- Ge (Fd-3m) with Mg on 1.56% of the Ge sites (6.8×10²⁰ cm⁻³), periodic array of neutral dopants, at the undoped r2SCAN lattice, no spin-orbit coupling, conduction band edge taken at L: TASK on r2SCAN geometries (remark: not checked against measurements) host-core-aligned shift of the valence band maximum (VBM) with doping 0.222 eV, retained spectral weight at the valence band maximum (VBM) 85 %, percentage contribution of magnesium to the valence band maximum (VBM) 1.1 %, change in CBM energy due to doping, with the host atom cores as reference 0.087 eV, retained spectral weight at the conduction band minimum (CBM) 91 %, Mg contribution to the conduction band minimum 0.1 %
- bulk GaN (P63mc) in which bismuth occupies 2.78% of the nitrogen positions (impurity density 1.2×10²¹ cm⁻³), periodically repeated neutral dopants, lattice constants fixed at the undoped r2SCAN values, no SOC: r2SCAN (remark: not checked against measurements) host-core-aligned shift of the valence band maximum (VBM) with doping -0.146 eV, retained spectral weight at the valence band maximum (VBM) 79 %, percentage contribution of bismuth to the valence band maximum (VBM) 1.0 %, change in CBM energy due to doping, with the host atom cores as reference 0.014 eV, retained spectral weight at the conduction band minimum (CBM) 92 %, Bi contribution to the conduction band minimum 0.8 %
- InAlP2:Sn (P-4m2, [Sn] = 3.4×10²⁰ cm⁻³, 3.12% of Al sites), long-range-ordered alloy, regularly spaced neutral dopants, constrained to the pristine r2SCAN cell, no SO coupling: TASK on r2SCAN geometries (remark: not checked against measurements) host-core-aligned shift of the valence band maximum (VBM) with doping -0.009 eV, retained spectral weight at the valence band maximum (VBM) 99 %, percentage contribution of tin to the valence band maximum (VBM) 0.3 %, difference in valence band edge energy between spin channels (minority minus majority) 0.012 eV, change in CBM energy due to doping, with the host atom cores as reference -0.017 eV, retained spectral weight at the conduction band minimum (CBM) 98 %
- Zn2SnO4 (P4122) with Hf replacing 12.5% of the Sn atoms, i.e. 1.5×10²¹ Hf atoms per cm³, periodically repeated neutral dopants, lattice constants fixed at the undoped r2SCAN values, no SOC: TASK on r2SCAN geometries (remark: not checked against measurements) host-core-aligned shift of the valence band maximum (VBM) with doping -0.013 eV, retained spectral weight at the valence band maximum (VBM) 99 %, percentage contribution of hafnium to the valence band maximum (VBM) 0.1 %, change in CBM energy due to doping, with the host atom cores as reference 0.158 eV, retained spectral weight at the conduction band minimum (CBM) 96 %, Hf contribution to the conduction band minimum 0.9 %
- InSb (F-43m) with Sn on 3.12% of the Sb sites (4.5×10²⁰ cm⁻³), periodic array of neutral dopants, at the undoped r2SCAN+rVV10 lattice, no spin-orbit coupling: TASK on r2SCAN geometries (remark: not checked against measurements) host-core-aligned shift of the valence band maximum (VBM) with doping 0.099 eV, retained spectral weight at the valence band maximum (VBM) 96 %, percentage contribution of tin to the valence band maximum (VBM) 4.5 %, change in CBM energy due to doping, with the host atom cores as reference 0.067 eV, retained spectral weight at the conduction band minimum (CBM) 99 %, Sn contribution to the conduction band minimum 1.2 %
- InGaZnO4 (R3m) containing 1.4×10²¹ cm⁻³ of Sr_Zn defects (11.1% of Zn sites), layered Ga/Zn ordering, periodically repeated neutral impurities, r2SCAN lattice of the pure host crystal, spin-orbit coupling not included: r2SCAN (remark: not checked against measurements) host-core-aligned shift of the valence band maximum (VBM) with doping -0.073 eV, retained spectral weight at the valence band maximum (VBM) 84 %, percentage contribution of strontium to the valence band maximum (VBM) 0.7 %, change in CBM energy due to doping, with the host atom cores as reference 0.081 eV, retained spectral weight at the conduction band minimum (CBM) 95 %, Sr contribution to the conduction band minimum 0.5 %
- cubic SrTiO3 (Pm-3m) with Si on 6.25% of the Ti sites (1.0×10²¹ cm⁻³), periodic array of neutral dopants, at the undoped r2SCAN lattice, no spin-orbit coupling: HSE06 on r2SCAN geometries (remark: not checked against measurements) host-core-aligned shift of the valence band maximum (VBM) with doping 0.059 eV, retained spectral weight at the valence band maximum (VBM) 98 %, percentage contribution of silicon to the valence band maximum (VBM) 0.0 %, change in CBM energy due to doping, with the host atom cores as reference 0.032 eV, retained spectral weight at the conduction band minimum (CBM) 89 %, Si contribution to the conduction band minimum 0.1 %
- P-doped InAs (F-43m, 5.6×10²⁰ cm⁻³, 3.12% of As sites substituted), periodic impurity array (q = 0), undoped r2SCAN+rVV10 latt. params., w/o SOC: LAK on r2SCAN geometries (remark: not checked against measurements) host-core-aligned shift of the valence band maximum (VBM) with doping -0.012 eV, retained spectral weight at the valence band maximum (VBM) 100 %, percentage contribution of phosphorus to the valence band maximum (VBM) 1.9 %, change in CBM energy due to doping, with the host atom cores as reference -0.002 eV, retained spectral weight at the conduction band minimum (CBM) 100 %, P contribution to the conduction band minimum 1.5 %